First-principles data

With r2SCAN+rVV10, we obtain for Pmc21 AlGaN2(110) on Im-3m Fe(110) (remark: this method missed its lab check) an out-of-plane static dielectric constant of the film of 8.78.
Calculations on F-43m BN(110) on Pm-3m NiAl(110) with r2SCAN+rVV10 (remark: this method missed its lab check) yield an out-of-plane static dielectric constant of the film of 7.14.
With r2SCAN+rVV10, we obtain for HfO2(011) (Pbca) deposited on Al(111) (Fm-3m) (remark: this method missed its lab check) an out-of-plane static dielectric constant of the film of 20.1.
With r2SCAN+rVV10, we obtain for BiOCl(001) (P4/nmm) deposited on WC(10-10) (P-6m2) (remark: this method missed its lab check) an out-of-plane static dielectric constant of the film of 11.8.
Calculations on SiO2(10-10) (P3_221) deposited on RuAl(110) (Pm-3m) with r2SCAN+rVV10 (remark: this method missed its lab check) yield an out-of-plane static dielectric constant of the film of 4.59.
Calculations on AlN(11-20) (P6_3mc) deposited on Nb(100) (Im-3m) with r2SCAN+rVV10 (remark: this method missed its lab check) yield an out-of-plane static dielectric constant of the film of 7.86.
Calculations on Pnma LaYO3(100) on Im-3m Fe(100) with r2SCAN+rVV10 (remark: this method missed its lab check) yield an out-of-plane static dielectric constant of the film of 27.1.
Calculations on SrF2(111) (Fm-3m) deposited on monolayer ZrS2 with r2SCAN+rVV10 (remark: this method missed its lab check) yield an out-of-plane static dielectric constant of the film of 6.39.